{"formula": "OH/H₂O-terminated AlN(0001) (3:1, one adsorbate on each top Al atom)", "case": "Al atom (bonded to 3 Cl, and to 3 O of the surface) of intact adsorbed AlCl3, coverage 1.00 per nm²", "xc": "r²SCAN ΔSCF on r²SCAN+rVV10 geometries", "remark": "its lab check passed, but had no case like this; the slab has an unscreened polarization field; the surface is metastable, as it has a lower form; the slab's own field lowers the top's lines by roughly 0.55 eV against the substrate's; a bond of the surface opens", "Al 2p3/2 core-level shift with respect to the substrate line [eV]": 0.81, "initial-state contribution to the substrate-referenced aluminum 2p3/2 binding-energy shift [eV]": 0.34}
{"formula": "alpha-quartz silicon dioxide", "case": "vacancy–C complex (V(O)–C(O)), net spin 2 μB at charge 0 and 1 μB at charge -1", "xc": "r²SCAN + one-dimensional multiphonon theory with HSE06 coupling", "remark": "the spin is unsure; a lower electronic state was found; from an extrapolated curve; such values missed their lab check badly, and real capture can be far faster", "electron capture cross section by direct multiphonon emission at 300 K for the defect in charge state 0 [cm²]": 1.6e-21}
{"formula": "wurtzite-type AlN with lithium substituted on 8.33% and titanium on 16.7% of the cation sites", "case": "stress-free, one quasi-random Al36Ti8Li4N48 cell", "xc": "r²SCAN+rVV10", "mean Li bond length [Å]": 2.035}
{"formula": "the reaction Ta(CO)3* → Ta(CO)2* + CO* on N-terminated ε-TaN(10-11)", "xc": "harmonic transition-state theory on RPBE//rev-vdW-DF2", "log10(k_f/s⁻¹) at 200 °C": 7.7, "log10(k_f/s⁻¹) at 300 °C": 8.5, "log10(k_f/s⁻¹) at 400 °C": 9.1, "log₁₀(k_−1/s⁻¹), reverse step, per site with θ = 1 for each reacting adsorbate, T = 300 °C": 12.6}
{"formula": "F adatom on Au(111)", "xc": "transition-state theory on RPBE with r²SCAN+rVV10's prefactor", "remark": "the same calculation in r2SCAN+rVV10 missed its lab check on barriers", "rate constant k_hop(25 °C) per path, easiest direction [s⁻¹]": 1.4e+11}
{"formula": "gaseous Sn(iPr-amd)", "case": "name: (N,N'-diisopropylacetamidinato)tin", "xc": "ωB97M-V//ωB97X-D3(BJ)", "remark": "not checked against measurements", "IE_ad [eV]": 5.48}
{"formula": "hafnium zirconate (HfZrO₄)", "sg": "Pc, No. 7", "case": "oxygen divacancy (V(O)–V(O)), on the O site with 2 Hf + 2 Zr neighbours at a mean 2.19 Å and the O site with 2 Hf + 2 Zr neighbours at a mean 2.19 Å, net spin 1 μB at charge -1 and 0 μB at charge -2, in a metastable form at charge -2", "xc": "DD-r²SCAN", "remark": "one charge is never the lowest (negative U); the host also self-traps holes; such values missed their lab check", "E_em^vert (h⁺ capture, initial q = -2) [eV]": 4.91, "vertical valence-band-to-defect transition energy, initial charge -1 [eV]": 6.21}
{"formula": "pre-reaction complex of the gas-phase ligand exchange Rh(CH₂CHCH₂)₃ + Zn(C₂H₅)₂ → Rh(CH₂CHCH₂)₂(C₂H₅) + Zn(CH₂CHCH₂)(C₂H₅)", "case": "singlet", "xc": "ωB97M-V//ωB97X-D3(BJ)", "remark": "not checked against measurements", "enthalpy relative to the separated reactants at 298 K [kJ/mol]": -20.2}